Calculated properties

DFT-PBE gives Al substituting for Ge in SnGe2SiO8 [C2] (1 in 4) a calculated largest Eg near the Fermi energy of 2.953 eV and a calculated E_LUMO − E_HOMO of 0.133 eV. DFT-PBEsol predicts that Pb incorporated on the Sc sublattice in tetragonal Sc2PCl3 [P4/mmm] (1 in 8) has an a-axis length of 5.263 angstrom, a lattice parameter c of 5.015 angstrom, a ⟨d⟩ from the doped site to its 6 NNs of 2.747 angstrom and a relative change in volume per atom of 5.862 %. DFT-PBEsol gives N incorporated on the O sublattice in tetragonal CuO (cupric oxide) [P4_2/mmc] (1 in 16) a substitution energy E_sub of 2.49 eV. HSEsol predicts that zinc-blende indium phosphide (1 1 0) [F-43m] (12.6 Å film) has an electron affinity (EA) of 3.98 eV. Measurements on it find an electron affinity of 4.38 eV (single crystal, (110) face, photoelectric threshold minus gap). PBEsol+U predicts that anatase titanium dioxide has a calculated band gap Eg of 2.34 eV. Measurements on it find a band gap of 3.2 eV (anatase, bulk value). DFT (LDA) predicts that monoclinic ordered TiSi0.5Ge0.5 (1 0 0) [C2/m] (8.7 Å film) (remark: doubtful: it includes the strain energy of another functional's geometry) has a surface formation energy of 1.37 J m-2. DFT (r2SCAN) gives a neutral Mg monovacancy (12-fold site) in hexagonal Laves phase CaMg2 (36-atom cell) an average nearest-neighbor outward relaxation at the defect site of 0.010 angstrom and a displacement d_max of the most displaced host atom of 0.046 angstrom. DFT (r2SCAN) gives trigonal In3P2As (11-20) [P3m1] (8.3 Å film) a surface formation energy of 0.64 J m-2. DFT-PBE predicts that a (001) film of ZnPt (about 7 Å thick, with Al for the outermost Pt) has a workfunction of 4.22 eV. DFT (r2SCAN) predicts that a neutral As monovacancy (site 3 of 3) in rhombohedral ordered InP0.25As0.75 [R3m] (32-atom cell, from the pure elements) has a formation energy E_f of 2.81 eV. WC gives tetragonal NiCuAl2 (1 1 0) [P4/mmm] (6.1 Å film) a D(E) averaged from about 0.2 eV below to about 0.2 eV above EF of 0.410 states/eV per atom. MACE-MPA-0 (machine-learned potential) predicts that Ti incorporated on the vanadium sublattice in cubic Zr3VC4 [Pm-3m] (1 in 4) has a substitution energy E_sub of -1.47 eV. PET-MAD-S 1.6 (machine-learned potential) gives rhombohedral Ga2Al3P3As2 (11-20) [R3m] (4.0 Å film) a surface formation energy of 0.70 J m-2. PW91 gives tetragonal CaFeCoAs2 (1 0 0) [I-4m2] (3.9 Å film) (remark: doubtful) a workfunction of 4.58 eV. DFT (r2SCAN) gives hexagonal ScTlS2 (11-20) [P6_3/mmc] (5.7 Å film) an electron affinity (EA) of 2.86 eV. DFT-PBEsol predicts that a sheet of BiSbSeTe2 (remark: doubtful) has an ionization potential of 5.16 eV. DFT-PBE predicts that a neutral Ru monovacancy (site 4 of 5) in monoclinic TiTaNb3Ru5 [Pm] (30-atom cell) has an average nearest-neighbor outward relaxation at the defect site of -0.013 angstrom and a displacement d_max of the most displaced host atom of 0.366 angstrom. DFT (r2SCAN) gives cubic aluminum arsenide (1 1 0) (6.0 Å film) a calculated band gap Eg of 0.64 eV. Experiment gives bulk AlAs (F-43m) a band gap of 2.2 eV (0 K). DFT-PBEsol gives a (110) film of HfCo (about 9 Å thick, with Fe for the outermost Hf) (remark: doubtful) an avg. NN distance rNN of 2.455 angstrom, a vertical distance between the top and bottom atoms of 6.122 angstrom and a distance from a substituted site to the nearest host atom in the film of 2.431 angstrom. DFT-PBEsol gives trigonal MgAl2TiO6 [P-3m1] a calculated E_LUMO − E_HOMO of 0.029 eV. DFT (r2SCAN) gives a neutral Se-on-S antisite in Zn2SSe [P-4m2] (32-atom cell, from the pure elements) a formation energy E_f of 0.27 eV. DFT-PBE gives the (010) surface of α-SnS [Pnma] (4.0 Å film) an ionization potential of 5.07 eV. Experiment gives SnS (Pnma) an ionisation energy of 4.71 eV (single crystal, 300 K, XPS). EAM (force field) predicts that tetragonal Fe3Ni2 (1 1 0) [I4/mmm] (5.3 Å film) has a surface formation energy of 1.66 J m-2. r2SCAN+D3(BJ) gives trigonal In5GaN6 (10-10) [P31m] (5.2 Å film) (remark: doubtful: it includes the strain energy of another functional's geometry) a surface formation energy of 1.80 J m-2.